DFT results

crystal & space group & case & method & result \\
\hline
WPt2Ni & I-4m2 & - & PET-OMat-S (machine-learned potential) & min. optical phonon freq. at Γ (imag. as negative) 121.5 cm^-1 \\
MgCdSi2P4 & I-4 & under biaxial strain of +2.4% in the (001) plane, other dimensions fixed & HSE06 hybrid DFT & min. optical phonon freq. at Γ (imag. as negative) 95.21 cm^-1 \\
SrIr5 & P6/mmm & - & HSE06 hybrid DFT & min. optical phonon freq. at Γ (imag. as negative) -90.41 cm^-1 \\
DyPtSi3 & I4mm & - & MACE-MPA-0 (machine-learned potential) & min. optical phonon freq. at Γ (imag. as negative) 66.76 cm^-1 \\
MgHgTe2 & P3m1 & - & r2SCAN meta-GGA & min. optical phonon freq. at Γ (imag. as negative) 27.59 cm^-1; directionally averaged lattice thermal conductivity κL at 300 K 2.063 W/(m·K); basal-plane (⊥ c) lattice thermal conductivity at T = 300 K 2.293 W/(m·K); κph ∥ c at 300 K 1.601 W/(m·K); isotopically pure lattice thermal conductivity κ_pure at 300 K, averaged over x, y and z 2.081 W/(m·K) \\
TiPtSSe3 & P3m1 & - & r2SCAN+D3(BJ) & min. optical phonon freq. at Γ (imag. as negative) 29.91 cm^-1 \\
Ag3NbSe2Te2 & Cmm2 & - & DFT (PBEsol) & min. optical phonon freq. at Γ (imag. as negative) 40.09 cm^-1; average ε∞ 7.129; static refractive index n(0) averaged over directions 2.670 \\
NaAsSe2 & R-3m & - & DFT-LDA & min. optical phonon freq. at Γ (imag. as negative) 94.15 cm^-1 \\